Computed values

WC gives the (100) surface of HfVO4 in P-421m (7.0 Å film) (remark: doubtful: it includes the strain energy of another functional's geometry) a surface energy of 1.06 J/m2.
SevenNet-l3i5 (machine-learned potential) predicts that Al₆As₅P in P31m has a bulk modulus of 69 GPa.
DFT-PBEsol gives Pt2Ni6GeSi3 in Pm a density of states within about 0.4 eV of the Fermi level of 0.384 states/eV per atom.
r²SCAN+D3(BJ) predicts that the (101) surface plane of cupric oxide (CuO) in P4₂/mmc (7.6 Å film) (remark: doubtful: it includes the strain energy of another functional's geometry) has a surface energy of 1.06 J/m2.
DFT-PBEsol gives the (010) surface plane of SnPb₂SiCGe₃ in Amm2 (8.3 Å film) a surface energy of 0.76 J/m2.
DFT-PBEsol gives the (010) surface plane of YScIn₂N₄ in C2/m (6.7 Å film) a surface energy of 2.00 J/m2.
DFT-PBEsol predicts that a sheet of Sn₃GeS₅Se₃ (remark: doubtful) has an electron affinity of 5.38 eV.
DFT-PBE gives the (001) surface of Sn in Cmce (12.9 Å film) (remark: doubtful) a density of states within about 0.2 eV of the Fermi level of 0.621 states/eV per atom.
r²SCAN+rVV10 gives a sheet of BiScSTe2 in R3m (1 layer) (remark: doubtful) an ionization potential of 6.20 eV.
RPBE predicts that the neutral gallium self-interstitial in GaNb₄Se₈ in F4̄3m (26-atom cell, from the pure elements) (remark: doubtful: it includes the strain energy of another functional's geometry) has a formation energy of 2.06 eV.
rev-vdW-DF2 gives arsenic-site sulfur in Al₂PAs in P4̄m2 (1 in 8) a substitution energy of -0.11 eV.
PBE+D3(BJ) predicts that Sb4Se3Te3 in C2/m has a volume of 28.8 Å³/atom.
DFT-PBE predicts that InAlPSb in R3m has a lattice constant a of 4.265 Å, a lattice constant c of 21.35 Å, a density of 4.363 g/cm³, a mean distance to the nearest neighbour of 2.586 Å and a shortest distance between two atoms of 2.541 Å.
PBEsol+D3(BJ) predicts that AlInPAs in Cm has a calculated band gap of 1.20 eV.
DFT-r2SCAN predicts that the (110) surface of rock-salt RbBr in Fm-3m (7.4 Å film) has a surface energy of 0.23 J/m2.
revPBE+D3(BJ) gives Li₂GaAlO₄ in C2/m a hole mass (harmonic mean over directions) of 1.159 m_e.